Task: estimate the HSE06 result for interstitial Mn (Mn_{i}) in 4H-CSi (P6_3mc) (remark: a lower state may be missing; a charge may not be stable; this method missed its lab check on levels).
Answer: PL band width W(300 K) for hole capture by the -1 state 0.44 eV

Q: What does DD-RSH-CAM give for interstitial Ti (Ti_{i}) in AlSb (remark: a lower state may be missing; a less sure level; this method missed its lab check on levels)?
A: The luminescence band width at 300 K for capture of an electron by the defect with charge +2 is 0.19 eV.

Task: estimate the HSE06 result for a Co atom occupying an Al lattice site (Co_{Al}) in α-Al2O3 (R-3c) (remark: this method missed its lab check on levels).
Answer: PL band width W(300 K) for hole capture by the -2 state 0.78 eV

Q: What does DD-RSH-CAM give for a Ni atom occupying a Zn lattice site (Ni_{Zn}) in TeZn (remark: this method missed its lab check on levels)?
A: The PL band width W(300 K) for hole capture by the -1 state is 0.24 eV.

Q: What does DD-RSH-CAM give for La on In's site in InAl7N8 (Cm) (an ordered alloy) (remark: a charge may not be stable)?
A: The luminescence band width at 300 K for capture of an electron by the defect with charge +1 is 0.59 eV.

Task: estimate the DD-RSH-CAM result for interstitial Si in ceria (CeO2) (Fm-3m) (remark: a lower state may be missing; this method missed its lab check on levels).
Answer: PL band width W(300 K) for hole capture by the +3 state 0.70 eV

Task: estimate the HSE06 result for a Na atom occupying a Mg lattice site (Na_{Mg}) in MgO (remark: not checked against measurements).
Answer: luminescence band width at 300 K for capture of an electron by the defect with charge 0 0.64 eV

Task: estimate the HSE06 result for a Mo atom occupying a B lattice site (Mo_{B}) in zinc blende BP.
Answer: luminescence band width at 300 K for capture of an electron by the defect with charge +1 0.23 eV

Q: What does HSE06 give for a F atom occupying a Se lattice site (F_{Se}) in 2H-MoSe2 (remark: this method missed its lab check on levels)?
A: The luminescence band width at 300 K for capture of an electron by the defect with charge +1 is 0.32 eV.

Q: What does HSE06 give for interstitial Pd (Pd_{i}) in diamond (C) (remark: a lower state may be missing; not converged with the cell's size; this method missed its lab check on levels)?
A: The PL band width W(300 K) for hole capture by the -1 state is 0.33 eV.

Task: estimate the HSE06 result for a F atom occupying an O lattice site (F_{O}) in ordered Hf0.5Zr0.5O2 (Cmmm) (at the 4g position coordinated by 1 Hf and 2 Zr atoms, mean bond length 2.10 Å) (remark: a lower state may be missing; a charge may not be stable; this method missed its lab check on levels).
Answer: PL band width W(300 K) for hole capture by the 0 state 0.68 eV

Task: estimate the DD-RSH-CAM result for a vanadium atom occupying a Zr lattice site in monoclinic O2Zr (remark: this method missed its lab check on levels).
Answer: luminescence band width at 300 K for capture of an electron by the defect with charge 0 0.89 eV

Q: What does DD-RSH-CAM give for a Sr atom occupying an In lattice site (Sr_{In}) in InP (remark: a charge may not be stable; this method missed its lab check on levels)?
A: The luminescence band width at 300 K for capture of an electron by the defect with charge 0 is 0.32 eV.

Q: What does HSE06 give for interstitial Ti (Ti_{i}) in wurtzite CdS (remark: a lower state may be missing; this method missed its lab check on levels)?
A: The luminescence band width at 300 K for capture of an electron by the defect with charge +3 is 0.40 eV.

Q: What does DD-RSH-CAM give for a Fe atom occupying an Al lattice site (Fe_{Al}) in ordered Sc0.125Al0.875N (Cm) (alloy with ordered site occupancy, 2a crystallographic site with 4 adjacent nitrogen atoms, 1.91 Å away on average) (remark: this method missed its lab check on levels)?
A: The PL band width W(300 K) for hole capture by the -1 state is 0.63 eV.

Task: estimate the HSE06 result for a Mo atom occupying a B lattice site (Mo_{B}) in Al7BN8 (Cm) (chemically ordered alloy).
Answer: PL band width W(300 K) for hole capture by the 0 state 0.64 eV

Q: What does HSE06 give for an Au atom occupying a Hf lattice site (Au_{Hf}) in polar orthorhombic HfO2 (Pca2_1)?
A: The PL band width W(300 K) for hole capture by the -2 state is 0.71 eV.

Task: estimate the HSE06 result for a Ba atom occupying an Al lattice site (Ba_{Al}) in AlAs (remark: not checked against measurements).
Answer: PL band width W(300 K) for hole capture by the -1 state 0.29 eV

Task: estimate the HSE06 result for Be on Si's site in Si2ON2 (Cmc21).
Answer: luminescence band width at 300 K for capture of an electron by the defect with charge -1 0.80 eV

Q: What does DD-RSH-CAM give for a Si atom occupying a Sn lattice site (Si_{Sn}) in rutile O2Sn (P4_2/mnm)?
A: The luminescence band width at 300 K for capture of an electron by the defect with charge +1 is 0.75 eV.

Task: estimate the DD-RSH-CAM result for Cr on Ta's site in B-Ta2O5 (C2/c) (remark: this method missed its lab check on levels).
Answer: luminescence band width at 300 K for capture of an electron by the defect with charge -1 0.82 eV

Q: What does DD-RSH-CAM give for interstitial Zn (Zn_{i}) in YAG (Al5O12Y3) (Ia-3d) (remark: a lower state may be missing; a charge may not be stable; this method missed its lab check on levels)?
A: The PL band width W(300 K) for hole capture by the +1 state is 0.89 eV.

Task: estimate the DD-RSH-CAM result for an Ir atom occupying a Zn lattice site (Ir_{Zn}) in GaInO4Zn (R3m).
Answer: luminescence band width at 300 K for capture of an electron by the defect with charge +3 0.81 eV

Q: What does HSE06 give for Cr on Ge's site in α-quartz GeO2 (P3121) (remark: this method missed its lab check on levels)?
A: The luminescence band width at 300 K for capture of an electron by the defect with charge +1 is 0.81 eV.